Simulation summary

[PBE+D3] rhombohedral In2GaAlO6 [R3], Pb at the In position (Pb_{In}) (site 2 of 2), 1/8 substitution (remark: doubtful): M_tot per cell = 0.926 μB
[DFT (PBEsol)] PbB2SnO6 [R-3], neutral B vacancy, 40-atom cell: M_tot per cell = 1 μB, largest on-site spin moment = 0.161 μB
[hybrid DFT (HSE06)] tetragonal CaPbTe2 [P4/mmm], neutral Te vacancy (V_{Te}) (next to 4 Ca and 2 Pb), 32-atom supercell: M_tot per cell = 0.000 μB, largest on-site spin moment = 0.000 μB
[DFT (PBEsol)] aluminum arsenide, neutral Al vacancy (V_{Al}), 32-atom supercell (remark: doubtful: the moment doesn't fit the electron count, so bands are partly filled on this k-mesh): M_tot per cell = 1.67 μB, largest on-site spin moment = 0.141 μB
[AM05] K2NiF4 [I4/mmm], Cu substituting for Ni, 1 in 4: M_tot per cell = 1 μB, largest on-site spin moment = 1.506 μB
[hybrid DFT (HSE06)] trigonal ordered In0.75Ga0.25Se [P3m1], Sn at the Ga position (Sn_{Ga}), 1/4 substitution (remark: doubtful): M_tot per cell = 0.000 μB, largest on-site spin moment = 0.000 μB
[DFT (r2SCAN)] rhombohedral CrGaO3 [R3c], neutral Cr vacancy (V_{Cr}), 40-atom supercell: M_tot per cell = 18 μB, largest on-site spin moment = 2.891 μB
[DFT (PBEsol)] InGaMgO4 [R3m], Pb substituting for In, 1 in 4 (remark: doubtful): M_tot per cell = 0.125 μB, largest on-site spin moment = 0.019 μB
[DFT (PBEsol)] layered hexagonal aluminum nitride, C at the N position (C_{N}), 1/24 substitution: M_tot per cell = 0.924 μB, largest on-site spin moment = 0.227 μB
[DFT (LDA)] tetragonal Ag3Cu3N2 [P-4m2], Cd at the Ag position (Cd_{Ag}) (site 2 of 2), 1/12 substitution (remark: doubtful): M_tot per cell = 0.000 μB, largest on-site spin moment = 0.000 μB
[DFT (PBEsol)] tetragonal HfZrSi2O8 [I-4m2], Bi at the Si position (Bi_{Si}) (site 1 of 2), 1/6 substitution: M_tot per cell = 0.999 μB, largest on-site spin moment = 0.252 μB
[DFT (PBE)] Ba2ZrSnO6 [P4/mmm], V substituting for Sn, 1 in 4: M_tot per cell = 1 μB, largest on-site spin moment = 0.936 μB